Computed values

Within BLYP, PbTiAlSnO6 (Pm) (remark: doubtful: the cell and its end members may not have kept one structure) is found to have an energy relative to the composition-weighted average of PbTi2SnO6 and PbAl2SnO6 in their Amm2 forms of 50.81 meV/atom.